Simulation summary

| formula | symmetry | system | method | remark | result |
|---|---|---|---|---|---|
| KAsS2 | P-3m1 | - | HSE | - | calculated band-gap energy 1.36 eV |
| HfMoWO8 | P3m1 | - | LDA | doubtful | directionally averaged hole effective mass (harmonic mean) 3.272 mₑ |
| ZrHfSe<sub>2</sub>Te<sub>2</sub> | P2/m, #10 | - | r2SCAN+D3(BJ) | - | heat of formation -1.28 eV per atom |
| Cd2SnPbPSb3 | P1 | - | PET-OMAD-S (machine-learned potential) | - | softest optical mode frequency at q = 0 (negative if unstable) 33.33 cm-1 |
| Cs3AgO | P63/mmc | - | GGA-PBEsol | - | elastic stiffness c44 1.59 GPa; ω<sub>max</sub>(Γ) of the simulation cell 311.1 cm-1; Poisson's ratio ν<sub>H</sub> in the Hill approximation 0.284; v<sub>L</sub> (polycrystal) 1.691 km s⁻¹; shear sound speed (polycrystalline) 0.928 km s⁻¹; Debye temperature from elastic constants 91.32 K |
| Be<sub>2</sub>Cd<sub>2</sub>SeS<sub>3</sub> | Pm, #6 | - | OFR2 | - | CBM effective mass 0.24 mₑ |
| ordered Na<sub>2</sub>Se<sub>0.75</sub>S<sub>0.25</sub> | Pm-3m, #221 | - | PET-OMAD-S (machine-learned potential) | - | bulk elastic modulus 26 GPa |
| SrBe<sub>2</sub>As<sub>2</sub> | I4/mmm, #139 | - | r²SCAN | - | heat of formation -0.74 eV per atom |
| K<sub>2</sub>SrSnTe<sub>4</sub> | I-42m, #121 | +1.5% uniaxial strain parallel to [100] | r²SCAN | - | total (electronic + ionic) dielectric constant 10.4 |
| Sn<sub>2</sub>Se<sub>2</sub>S | Pm, #6 | - | HSE | doubtful: it includes the strain energy of another functional's geometry | heat of formation -0.34 eV per atom |
| SnPt<sub>2</sub>Se<sub>6</sub> | C2/m, #12 | - | r2SCAN+rVV10 | - | softest optical mode frequency at q = 0 (negative if unstable) 64.23 cm-1 |
| Cd<sub>2</sub>InGa<sub>3</sub>O<sub>8</sub> | R-3m, #166 | - | HSE | - | calculated band-gap energy 3.02 eV |
| sodium yttrium oxide | P6<sub>3</sub>/mmc, #194 | -2% uniaxial strain parallel to [11-20] | r2SCAN+SOC | - | strain energy 3.762 meV atom⁻¹; σ (uniaxial, tension positive) -4.336 GPa |
| RbZn2BO3Br2 | R32 | - | r2SCAN+D4 | - | directionally averaged hole effective mass (harmonic mean) 2.126 mₑ |
| Hf<sub>2</sub>ZrSe<sub>2</sub>Te<sub>4</sub> | P3m1, #156 | +1.6% uniaxial strain parallel to [11-20] | HSE06+D3(BJ) | - | atomic volume 27.0 Å3/atom |
| Sn<sub>3</sub>S<sub>4</sub>Se<sub>2</sub> | C2/m, #12 | -3% uniaxial strain parallel to [010] | r2SCAN+D3(BJ) | - | cell parameter a 13.99 Å; lattice parameter b 3.605 Å; length of lattice vector c 8.860 Å; crystal density 4.957 g cm⁻³; mean nearest-neighbour (NN) spacing 2.587 Å; shortest Se–X distance (X in the first shell) 2.656 Å |
| LuTaC<sub>2</sub> | R-3m, #166 | - | r²SCAN | - | bulk resistivity at room temperature 24.2 μΩ·cm |
| Y<sub>2</sub>MoNbSi<sub>2</sub> | P-4m2, #115 | - | PET-OMat-S (machine-learned potential) | - | softest optical mode frequency at q = 0 (negative if unstable) 125.4 cm-1 |
| tetragonal scheelite bismuth vanadate | - | - | evGW0@r2SCAN | - | calculated lowest direct bandgap 3.858 eV |
| SnSi<sub>2</sub> | C2/m, #12 | - | HLE17 | - | calculated band-gap energy 0.82 eV |
| ordered GdAs<sub>0.2</sub>Sb<sub>0.8</sub> | I4/mmm, #139 | - | MACE-MPA-0 (machine-learned potential) | - | atomic volume 29.8 Å3/atom |
| MoNiAl<sub>2</sub> | Fm-3m, #225 | (001) biaxial strain, ε = +3% | r²SCAN | - | softest optical mode frequency at q = 0 (negative if unstable) 166.4 cm-1 |
| MnInGaTe4 | I-4 | on the lattice of MgInGaTe4 | GGA-PBEsol | - | total magnetic moment per atom 0.71 μ_B/atom |
| LiAgBiAsO6 | R3 | - | r²SCAN | - | heat of formation -1.13 eV per atom |
| V<sub>2</sub>AlZn<sub>5</sub> | C222, #21 | - | GGA-PBEsol | - | total magnetic moment per atom 0.56 μ_B/atom |
| LaTi3 | Cmmm | on the lattice of LaSc3 | HSE | - | calculated band-gap energy 0.00 eV |
| K2TlTaSe4 | I-42m | -1.2% biaxial strain in the (001) plane | GGA-PBEsol | - | total (electronic + ionic) dielectric constant 12.8 |
| W<sub>2</sub>Ru<sub>5</sub>Ir | Amm2, #38 | - | GGA-PBEsol | without LO-TO splitting | ω<sub>max</sub>(Γ) 246 cm-1 |
| ScRuCo<sub>2</sub>C | P4/mmm, #123 | (001) biaxial strain, ε = +2% | HSE | doubtful | softest optical mode frequency at q = 0 (negative if unstable) 159.9 cm-1 |
| Sr<sub>2</sub>Ca<sub>4</sub>TeSe<sub>5</sub> | C2, #5 | +2.25% shear, axes [100] and [010] | r²SCAN | - | softest optical mode frequency at q = 0 (negative if unstable) 83.46 cm-1 |
| BaAl2TiO6 | R-3 | - | GGA-PBEsol | - | softest optical mode frequency at q = 0 (negative if unstable) 69.52 cm-1; relative permittivity ε<sub>r</sub> (electronic contribution, averaged over directions) 3.712; mean phonon thermal conductivity κ<sub>ph</sub> at a temperature of 300 K 6.119 W/m-K; κ<sub>ph</sub>(300 K) perpendicular to the c axis 7.197 W/m-K; κ<sub>L</sub> along the c axis at 300 K 3.963 W/m-K; Tr(κ<sub>L</sub>)/3 at 300 K with zero isotopic mass variance 6.145 W/m-K |
| GaAlPSb | Pmm2, #25 | - | SCAN0 | - | calculated band-gap energy 1.72 eV |